Computed values

r²SCAN predicts that YMnFeB2 (#119) has a free-carrier plasma frequency of 3.20 eV, a √⟨v_F²⟩ of 3.35 ×10⁵ m/s, a λ × ρ0 of 17.1 ×10⁻¹⁶ Ω m², a smallest intraband plasma frequency of 1.81 eV, a maximum plasma frequency of 3.71 eV and a ρ0λ along the best axis of 13.1 ×10⁻¹⁶ Ω m².
r²SCAN gives CoSbS2 (#166) a free-carrier plasma frequency of 5.34 eV, a √⟨v_F²⟩ of 11.6 ×10⁵ m/s, a λ × ρ0 of 20.2 ×10⁻¹⁶ Ω m², a smallest intraband plasma frequency of 1.68 eV, a maximum plasma frequency of 6.43 eV and a ρ0λ along the best axis of 14.0 ×10⁻¹⁶ Ω m².
r²SCAN predicts that La2Ru2Ga2B (C2/m) has a free-carrier plasma frequency of 2.95 eV, a √⟨v_F²⟩ of 3.21 ×10⁵ m/s, a λ × ρ0 of 19.2 ×10⁻¹⁶ Ω m², a smallest intraband plasma frequency of 2.37 eV, a maximum plasma frequency of 3.69 eV and a ρ0λ along the best axis of 13.5 ×10⁻¹⁶ Ω m².
r²SCAN predicts that BaAuAl2 (#63) has a free-carrier plasma frequency of 4.05 eV, a √⟨v_F²⟩ of 6.20 ×10⁵ m/s, a λ × ρ0 of 19.6 ×10⁻¹⁶ Ω m², a smallest intraband plasma frequency of 3.13 eV, a maximum plasma frequency of 4.60 eV and a ρ0λ along the best axis of 15.9 ×10⁻¹⁶ Ω m².